{"compound": "CHCHC(O)CHCHC* on Mo(110)", "method": "rev-vdW-DF2", "shortest bond from adsorbate C to surface Mo [Å]": 2.06, "shortest bond from adsorbate O to surface Mo [Å]": 2.10, "longest C-C bond length within the adsorbate [Å]": 1.49, "C-O bond length within the adsorbate [Å]": 1.37}
{"compound": "CHCHC adsorbate on the mixed molybdenum/nitrogen termination of beta-Mo2N(001)", "method": "rev-vdW-DF2", "shortest bond from adsorbate C to surface Mo [Å]": 2.15, "longest C-C bond length within the adsorbate [Å]": 1.48, "longest C-H bond length within the adsorbate [Å]": 1.10}
{"compound": "CH3NC on Si-terminated Mo5Si3(110)", "method": "rev-vdW-DF2", "shortest bond from adsorbate C to surface Mo [Å]": 1.97, "shortest bond from adsorbate N to surface Mo [Å]": 2.23, "longest C-N bond length within the adsorbate [Å]": 1.44, "C-H bond length within the adsorbate [Å]": 1.10}